At the DFT (r2SCAN) level, ordered Zn0.5Hg0.5Se in Cm, monoclinic (-1% uniaxial deformation along [001]) shows a calculated min. direct gap of 0.428 eV. According to hybrid DFT (HSE06), Zr2Hf2As in P-3m1, trigonal has a lowest ω_opt(Γ) (< 0 if imaginary) of 71.96 cm⁻¹. At the TM level, ordered Sr0.5Ca0.5Mg in C2/m, monoclinic shows an average volume per atom of 32.8 Å³/atom. At the hybrid DFT (HSE06) level, AlB2N3 in P3m1, trigonal (at p = 2.5 GPa) shows a calculated energy band gap of 4.40 eV. According to r2SCAN+SOC, PtAsTe in Pmn21, orthorhombic has a ΔH_f of -0.34 eV atom⁻¹. At the B1WC level, Tl2RbGd3S6 in C2/m, monoclinic shows a maximum spin magnetic moment on a single atom of 6.847 μB. At the TASK level, BSi2As in I-42d, tetragonal (in the BSi2P lattice) shows a calculated min. direct gap of 0.321 eV. At the DFT (r2SCAN) level, WInO4 in Cmmm (+2% biaxial strain in the (001) plane) shows a lowest ω_opt(Γ) (< 0 if imaginary) of 102.2 cm⁻¹. At the AM05 level, LuSr2AsO6 in Fm-3m, cubic shows a hole effective mass m_h* harmonically averaged over directions of 1.461 m_e. At the DFT (PBEsol) level, SnSe2 in Fdd2, orthorhombic (remark: without LO-TO splitting) shows an ω_max(Γ) of 255 cm⁻¹. According to DFT (LDA), PbCoNb in F-43m, cubic (remark: doubtful) has an orientationally averaged electronic relative permittivity ε_r,∞ of 25.42 and an orientationally averaged refractive index in the long-wavelength limit of 5.042. According to SevenNet-l3i5+D3(BJ) (machine-learned potential), Hg5MgS2Te4 in P3m1, trigonal (at p = 6 GPa) has an average volume per atom of 28.2 Å³/atom.